Simulation summary

## reaction Mo(C6H6)* + O* → Mo* + cyclo[CH(O)CHCHCHCHCH]* on Mo(321)
r²SCAN+rVV10//rev-vdW-DF2 results
remark: the same calculation in rev-vdW-DF2 missed its lab check; the barrier may be far too high, as the path may not begin at the reactant's lowest pose; only an estimate, as no saddle converged
activation barrier with respect to the separately adsorbed reactants: 2.79 eV

## conversion of adsorbed CH3C(O)CHCHCHCH and adsorbed oxygen into adsorbed CH3C(O)CHCHCHC and adsorbed OH on Ru(0001)
r²SCAN+rVV10//rev-vdW-DF2 results
remark: the same calculation in rev-vdW-DF2 missed its lab check; close to its periodic image, so may depend on the cell's size
activation barrier with respect to the separately adsorbed reactants: 1.55 eV